formula; system; functional; remark; result
hydroxylated α-cristobalite SiO2(101) with 4.9 single silanols per nm²; "reaction O-MoCl4* + MeOH → O-MoCl3(OMe)* + HCl (co-reactant's ligand exchange; following O-H* + MoCl5 → O-MoCl4* + HCl; the grafted Mo is bonded to one O of the surface), 1.63 nm² slab cell"; HSE06-D3(BJ)//r2SCAN+rVV10 with a ωB97M-V cluster correction; "r2SCAN+rVV10 missed its lab check on barriers; the saddle may be that of another motion"; "Ea (relative to the adsorbed state) 0.85 eV; apparent barrier referenced to separated reactants -0.25 eV; activation energy of the reverse reaction starting from the adsorbed products 0.07 eV; ΔE‡_overall, largest rise from any state to a subsequent one, desorption step included 1.25 eV"
H-covered 4H-SiC(000-1) with bilayer steps, apart from the reacting sites; "reaction SiCl2(g) → SiCl2* (addition to dangling bonds; the Si atom bridges the two sites) at an atom of a step's edge and the lower terrace's nearest (bare Si and bare C), 2.62 nm² slab cell"; r2SCAN+rVV10; "this method missed its lab check on barriers; a barrierless path may exist"; "Ea (relative to the adsorbed state) 0.10 eV; apparent barrier referenced to separated reactants -1.69 eV; reverse barrier 2.40 eV"
Si(100)-(2×1):F with one F per dimer atom; etch step (*Si)2(*SiF)Si• + NF3(g) → (*Si)2(*SiF)SiF + NF2(g) (the dangling bond taking F from NF3), periodic slab with a lateral area of 1.18 nm²; HSE06-D3(BJ)//r2SCAN+rVV10 with a ωB97M-V cluster correction; "r2SCAN+rVV10 missed its lab check on barriers; semilocal DFT tends to lower or remove radicals' barriers"; "forward barrier from the adsorbed state 0.41 eV; ΔE‡ measured from the separated reactants 0.28 eV; reverse barrier height measured from the adsorbed product state 3.60 eV; ΔE_overall (maximum of later-state minus earlier-state energy, incl. desorption) 0.41 eV"
amorphous-phase HfO2; reaction Hf-O + H2 → Hf-H + H-O of one molecule with one Hf-O bond, at the bond with the lowest TS energy found; r2SCAN+rVV10; "barely checked against measurements; a learned potential made the glass; probably about 0.2 eV too low, to judge by coupled cluster on molecules; the search is unsure in glasses with a metal; the attacked bond doesn't fully break; a higher saddle may lie on the way"; activation barrier ΔE‡ referenced to the molecule's most stable precursor state at the bond 0.65 eV
GaN(0001) with H background coverage around the reaction site; "reaction In(CH3)3(g) + NH2* → NH(In(CH3)2)* + CH4(g) (exchange with a surface group; the two bonds swap partners) at a surface Ga atom, θ(H) = 3/4, H adsorbed on a neighbouring Ga atom, in-plane cell area 1.05 nm²"; RPBE//r2SCAN+rVV10; "not checked against measurements; a higher saddle may lie on the way; the saddle covers only a later part of the step; the surface rearranged as it relaxed"; "Ea from an intermediate 1.78 eV; apparent barrier referenced to separated reactants 0.66 eV; reverse reaction barrier measured from an intermediate 0.34 eV; ΔE‡_overall, largest rise from any state to a subsequent one, desorption step included 1.78 eV"
clean copper (111) surface; "reaction SiH2(NEt2)2 → C8H21N2Si* + H* (by C-H scission; SiH2(NEt2)2 = bis(diethylamino)silane), lateral cell area: 1.48 nm²"; r2SCAN+rVV10; this method missed its lab check on barriers; "activation energy Ea referenced to the adsorbed state 1.04 eV; transition-state energy referenced to the reactants at infinite separation -0.75 eV"
H-covered Si(001)-2×1, with one Sn atom in the nearest like top site that isn't bonded to the site; reaction H* + H* → H2(g) (recombinative desorption) at the two atoms of one dimer (Si-H and Si-H), 2.36 nm² cell; rev-vdW-DF2//r2SCAN+rVV10; r2SCAN+rVV10 missed its lab check on barriers; "energy barrier 2.51 eV; activation energy of the reverse reaction starting from the adsorbed products 0.63 eV"
amorphous Si3N4, surface groups: 4.3 NH2/nm² + 4.3 NH/nm²; reaction N-H* + Ru(dmbd)(CO)3 → N-Ru(CO)3(dmbd·H)* (Ru(dmbd)(CO)3 = tricarbonyl(2,3-dimethylbutadiene)ruthenium), lateral cell area: 1.16 nm²; rev-vdW-DF2//r2SCAN+rVV10; "r2SCAN+rVV10 missed its lab check on barriers; a lower path may exist; its edge-sharing tetrahedra may be unusually reactive; one patch of a glass that a learned potential made; the slab has a lower form"; "activation energy Ea referenced to the adsorbed state 1.90 eV; transition-state energy referenced to the reactants at infinite separation 1.24 eV"
TiN (100), bare; reaction MoOCl4 → MoOCl3* + Cl*, lateral cell area: 1.16 nm²; RPBE//r2SCAN+rVV10; "r2SCAN+rVV10 missed its lab check on barriers; other bonds change too; the adsorbed molecule has a nearly broken bond"; activation energy Ea referenced to the adsorbed state 0.60 eV
amorphous TiO2 with 4.1 OH per 100 Å² of surface; "reaction O-H* + HfCp2Cl2 → O-Hf(C5H5)Cl2* + CpH (with further changes of bonds; HfCp2Cl2 = dichlorobis(cyclopentadienyl)hafnium), lateral cell area: 1.46 nm²"; optB88-vdW//r2SCAN+rVV10; "r2SCAN+rVV10 missed its lab check on barriers; one patch of a glass that a learned potential made"; "activation energy Ea referenced to the adsorbed state 0.71 eV; transition-state energy referenced to the reactants at infinite separation -0.78 eV"
Ti(0001) with 0.8×10¹⁴ cm⁻² Cl adsorbed on the terrace; etch step *Ti + *Cl → TiCl(g) (the Ti is an adatom, and takes Cl from the terrace), lateral cell area of 1.19 nm²; RPBE//r2SCAN+rVV10; "not checked against measurements; its electronic state is in doubt; r2SCAN+rVV10's magnetism here may be an artefact; the saddle may be that of another motion"; "reaction barrier 0.18 eV; Ea,rev (from the adsorbed products) 0.10 eV"
wurtzite CoO(0001) with 5.7 bridging OH per nm² (a model of cobalt's native oxide); reaction O-H* + Ru(tmm)(CO)3 → O-Ru(CO)3(tmm·H)* (Ru(tmm)(CO)3 = tricarbonyl(trimethylenemethane)ruthenium), 1.40 nm² cell; rev-vdW-DF2//r2SCAN+rVV10; "r2SCAN+rVV10 missed its lab check on barriers; the saddle may be that of another motion; this method nearly closes the oxide's gap"; "activation energy Ea referenced to the adsorbed state 0.88 eV; transition-state energy referenced to the reactants at infinite separation 0.44 eV"